DFT results

We ran r2SCAN+rVV10 on CpH adsorbed on bare Mo(110) (coverage 0.89 per nm², intact) and found that its Q_Bader(adsorbate), net is -0.87 e and its work function change upon adsorption is -0.72 eV.
When Ru(acac)2(CO)2 adsorbed on Ru(0001) precovered with 5.7 NH per nm² (1.59 nm² cell, acac: acetylacetonate) is calculated with rev-vdW-DF2, the adsorbate net charge from Bader charge analysis is -1.16 e, the adsorption-induced work function change is -0.43 eV and the highest unscaled harmonic adsorbate frequency ω_max is 3110 cm⁻¹.
We ran r2SCAN+rVV10 on aniline adsorbed on Si(100)-(2×1), with one Cl on each dimer atom (adsorbed as the whole molecule, 0.85 per square nanometre) and found that its Q_Bader(adsorbate), net is 0.03 e and its vacuum-level change caused by the adsorbate is 0.25 eV.
When SiMe4 adsorbed on bare monoclinic HfO2(-111) (adsorbed as the whole molecule, 0.76 per square nanometre) is calculated with r2SCAN+rVV10, the Q_Bader(adsorbate), net is 0.03 e and the vacuum-level change caused by the adsorbate is -0.48 eV.
When acetylacetone (enol) adsorbed on bare α-quartz SiO2(0001), closed by siloxane bridges (adsorbed as the whole molecule, 0.70 per square nanometre) is calculated with r2SCAN+rVV10, the Q_Bader(adsorbate), net is 0.01 e and the vacuum-level change caused by the adsorbate is -0.17 eV.
We ran r2SCAN+rVV10 on Mo(NtBu)2(NMe2)2 adsorbed on amorphous Si3N4 with 4.3 NH2 and 4.3 NH per nm² (adsorbed as the whole molecule, 0.43 per square nanometre) (remark: partly dissociated, with a bond stretched by over 18%; one small patch, and a learned potential made the glass; the surface is metastable, as it has a lower form; a bond of the surface opens) and found that its Q_Bader(adsorbate), net is -0.06 e and its vacuum-level change caused by the adsorbate is -0.25 eV.
We ran r2SCAN+rVV10 on SiH3 on clean W(110) (adsorbed as the whole molecule, 0.88 per square nanometre) (remark: partly dissociated, with a bond stretched by over 18%) and found that its Q_Bader(adsorbate), net is -0.57 e, its work function change upon adsorption is -0.16 eV and its adsorbate magnetic moment, Hirshfeld spin analysis, magnitude is 0.00 Bohr magnetons.
When W(CO)6 on TiN(111) covered by a full layer of O at the positions the next N atoms would take (adsorbed as the whole molecule, 1.08 per square nanometre) is calculated with r2SCAN+rVV10 (remark: an idealized termination), the Q_Bader(adsorbate), net is 0.00 e and the work function change upon adsorption is -0.04 eV.
We ran r2SCAN+rVV10 on adsorbed HCOOH on hydroxylated anatase-TiO2(001), 4.7 terminal OH/nm² (adsorbed as the whole molecule, 0.78 per square nanometre) (remark: the real surface's reconstruction is left out) and found that its Q_Bader(adsorbate), net is 0.01 e and its vacuum-level change caused by the adsorbate is -0.18 eV.
When the CH3NHCH2CH2/Ni(111) adsorption system is calculated with rev-vdW-DF2, the adsorbate net charge from Bader charge analysis is -0.09 e, the work function change upon adsorption at one adsorbate per 0.85 nm² is -1.22 eV and the highest unscaled harmonic adsorbate frequency ω_max is 3295 cm⁻¹.
When Ta(N(CH3)2)2(NH) adsorbed on N-terminated ε-TaN(10-11) is calculated with rev-vdW-DF2, the adsorbate net charge from Bader charge analysis is -0.40 e, the work function change upon adsorption at one adsorbate per 1.12 nm² is -1.16 eV and the highest unscaled harmonic adsorbate frequency ω_max is 3307 cm⁻¹.
We ran rev-vdW-DF2 on Ir(EtCp)(cod) adsorbed on Ir(111) precovered with 1.2 (EtCp) per nm² (1.61 nm² cell, cod: 1,5-cyclooctadiene) and found that its adsorbate net charge from Bader charge analysis is 0.00 e, its adsorption-induced work function change is -0.20 eV and its highest unscaled harmonic adsorbate frequency ω_max is 3146 cm⁻¹.
We ran rev-vdW-DF2 on CH3CH2CH2C on a C54 TiSi2(131) surface terminated by both Si and Ti atoms (indexed with a < b < c) and found that its adsorbate net charge from Bader charge analysis is -1.80 e, its work function change upon adsorption at one adsorbate per 1.11 nm² is -0.53 eV and its highest unscaled harmonic adsorbate frequency ω_max is 3003 cm⁻¹.
We ran rev-vdW-DF2 on B2 adsorbed on Ru/Si-terminated CsCl-type RuSi(110) and found that its adsorbate net charge from Bader charge analysis is -1.37 e, its work function change upon adsorption at one adsorbate per 0.97 nm² is -0.01 eV and its highest unscaled harmonic adsorbate frequency ω_max is 881 cm⁻¹.
When Pt(MeCp)Me3 adsorbed on amorphous Al2O3 with 7.2 F per nm² (coverage 0.90 per nm², intact) is calculated with r2SCAN+rVV10 (remark: one small patch, and a learned potential made the glass; the surface is metastable, as it has a lower form), the Q_Bader(adsorbate), net is 0.08 e and the vacuum-level change caused by the adsorbate is -0.96 eV.
When MoO2Cl2 adsorbed on Si0.5Ge0.5(100), with OH on each dimer's Si and H on its Ge, on alternate sides of the row (coverage 0.82 per nm², intact) is calculated with r2SCAN+rVV10 (remark: one random arrangement of the alloy; at best metastable, as a reacted form is lower in r2SCAN+rVV10), the Q_Bader(adsorbate), net is -0.07 e and the vacuum-level change caused by the adsorbate is 0.58 eV.
When chlorine adatom on the clean In0.5Ga0.5As (110) surface (θ = 0.69 nm⁻²) is calculated with r2SCAN+rVV10 (remark: the alloy is an ordered stand-in), the Q_Bader(adsorbate), net is -0.64 e, the vacuum-level change caused by the adsorbate is 0.38 eV and the adsorbate magnetic moment, Hirshfeld spin analysis, magnitude is 0.00 Bohr magnetons.
When the SiH2OCH(CH2N(CH3)2)(CH3) surface species on copper (111) is calculated with rev-vdW-DF2, the adsorbate net charge from Bader charge analysis is 0.00 e, the work function change upon adsorption at one adsorbate per 0.9 nm² is -1.07 eV and the highest unscaled harmonic adsorbate frequency ω_max is 3065 cm⁻¹.
We ran rev-vdW-DF2 on adsorbed MoO on β-phase Mo2N(001) with a mixed Mo–N termination and found that its adsorbate net charge from Bader charge analysis is -0.42 e, its work function change upon adsorption at one adsorbate per 1.08 nm² is 0.08 eV and its highest unscaled harmonic adsorbate frequency ω_max is 683 cm⁻¹.
We ran rev-vdW-DF2 on N(CH3)2-precovered (3.6 nm⁻²), Si-terminated CoSi2(111) with adsorbed SiH3N(CH3)2 (surface cell area 1.12 nm²) and found that its adsorbate net charge from Bader charge analysis is -0.02 e, its adsorption-induced work function change is 0.22 eV and its highest unscaled harmonic adsorbate frequency ω_max is 2992 cm⁻¹.
We ran rev-vdW-DF2 on AlH2(N(CH3)3) adsorbed on Al-terminated RuAl(100) and found that its adsorbate net charge from Bader charge analysis is 0.14 e, its work function change upon adsorption at one adsorbate per 1.07 nm² is -1.32 eV and its highest unscaled harmonic adsorbate frequency ω_max is 3050 cm⁻¹.
When the BO/Rh(111) adsorption system is calculated with rev-vdW-DF2, the adsorbate net charge from Bader charge analysis is -0.15 e, the work function change upon adsorption at one adsorbate per 1.01 nm² is 0.83 eV and the highest unscaled harmonic adsorbate frequency ω_max is 1654 cm⁻¹.
When the CH3CH(CH3)NC(CH3)(O)NC(CH3)CH3/Co(0001) adsorption system is calculated with rev-vdW-DF2, the adsorbate net charge from Bader charge analysis is -0.95 e, the work function change upon adsorption at one adsorbate per 1.33 nm² is -0.97 eV and the highest unscaled harmonic adsorbate frequency ω_max is 3063 cm⁻¹.
When AlFI3 on the mixed aluminum/iridium-terminated IrAl (110) surface is calculated with rev-vdW-DF2 (remark: a bond is so stretched that an adsorbate may be little more than its pieces; some starts fell apart, so it may be short-lived), the adsorbate net charge from Bader charge analysis is 0.03 e, the work function change upon adsorption at one adsorbate per 1.02 nm² is -0.22 eV and the highest unscaled harmonic adsorbate frequency ω_max is 548 cm⁻¹.